Computed values

When an unsupported (-101) nanosheet comprising 8 cationic layers of m-HfO2 (P21/c) (35 Å² surface cell, 4 H2O added to each of the top and bottom faces) is calculated with r2SCAN+rVV10 (remark: this method missed its lab check), the surface energy (mean of both faces, relative to the crystal and free H2O at 0 K) is -0.60 J m⁻² and the reaction energy per H2O taken up by the bare film (negative if exothermic) is -1.325 eV.
When an unsupported (111) nanosheet comprising 2 cationic layers of m-Hf0.5Zr0.5O2 (P21/c) (Hf and Zr ordered on alternating planes, unpassivated) is calculated with LDA on r2SCAN+rVV10 geometries (remark: not checked against measurements), the surface energy (mean of both faces) is 1.55 J m⁻², the relative energy ΔE referenced to monoclinic P21/c bulk is 1186.7 meV per cation and the magnitude of the vacuum-level offset between the two faces is 0.02 eV.
We ran LDA on r2SCAN+rVV10 geometries on free-standing TiO2 in the rutile structure (P42/mnm, (100) slab, thickness = 6 cation layers) (2×2 cell, with 3 × (O replaced by 2 F) on each face per 54 Å² cell) (remark: not checked against measurements) and found that its surface energy (mean of both faces, relative to the crystal and free HF and H2O at 0 K) is -0.34 J m⁻², its energy of the exchange reaction between the bare film and HF, evolving H2O, per O replaced by 2 F (negative if exothermic) is -1.592 eV and its magnitude of the vacuum-level offset between the two faces is 0.01 eV.
When a freestanding (010)-oriented antipolar Pbca ZrO2 thin film with a thickness of 6 cation layers (indices based on a 10.1 × 5.3 × 5.1 Å unit cell, F substituted for 2 O per 51 Å² on each face, 2 F per O removed) is calculated with LDA on r2SCAN+rVV10 geometries (remark: not checked against measurements), the surface energy (mean of both faces, relative to the crystal and free HF and H2O at 0 K) is -0.01 J m⁻², the relative energy (references: monoclinic P21/c bulk, free HF and free H2O, 0 K) is 23.8 meV per cation, the bulk energy difference ΔE, parent phase minus monoclinic (P21/c) phase is 26.4 meV per cation, the energy of the exchange reaction between the bare film and HF, evolving H2O, per O replaced by 2 F (negative if exothermic) is -2.889 eV and the magnitude of the vacuum-level offset between the two faces is 0.00 eV.